DFT results

Within r2SCAN+rVV10, a (10-10)-oriented Th6SrNa6F30 surface (space group R-3) (remark: perhaps lowered by a distortion) is found to have a surface formation energy of 0.74 J/m².
Within r2SCAN+rVV10, a (100)-oriented Si2BC2P surface (space group Cmc2_1) is found to have a surface formation energy of 2.60 J/m².
a (001)-oriented Ta6Sr4Cs7O20 surface (space group I4/mmm) was studied in r2SCAN+rVV10, where its surface formation energy equals 0.10 J/m².
Within DFT (PBEsol), the (102) surface of Ga5Al3TiO14 (space group P1) is found to have a surface formation energy of 1.35 J/m².
a (010)-oriented Sn8AlBePd39Sc7 surface (space group Imm2) was studied in DFT (r2SCAN), where its surface formation energy equals 1.39 J/m².
Within r2SCAN+rVV10, a (213)-oriented ReGaCs2N4 surface (space group I-4) (remark: perhaps lowered by a distortion) is found to have a surface formation energy of 0.82 J/m².
The (001) surface of Mg11Zn4InS16 (space group I4/mmm) was studied in DFT (r2SCAN), where its surface formation energy equals 0.37 J/m².
a (11-20)-oriented Sn6SiO8 surface (space group P6_3mc) was studied in DFT (r2SCAN), where its surface formation energy equals 0.31 J/m².
Within DFT (PBEsol), the (001) surface of SrMgCdP2 (space group Cm) is found to have a surface formation energy of 0.68 J/m².
a (10-11)-oriented NiCa2Si3 surface (space group P6/mmm) (ISPIN = 1) was studied in DFT (r2SCAN), where its surface formation energy equals 1.24 J/m².
a (11-22)-oriented CoBe3CuO5 surface (space group P6_3mc) (ISPIN = 1) was studied in r2SCAN+U (remark: may be polar), where its surface formation energy equals 2.19 J/m².
Within DFT (PBEsol), a (011)-oriented Ni2Co10BP11 surface (space group Pm) (ISPIN = 1) is found to have a surface formation energy of 1.30 J/m².